The recoil ejection of F from the surface of a-HfO₂ with each replaced O exchanged for 2 F, 0.8 per nm², starting from the bare surface (F bonded to 2 Hf atoms of the slab and 0.57 Å lower than the highest atom, initial velocity along the outward normal, 1.19 nm² supercell, T = 0 K) was studied in PBEsol on r²SCAN geometries (remark: not checked against measurements; a learned potential made the glass), where its frozen-atom removal energy (to take neutral F far away with every atom frozen) equals 7.71 eV.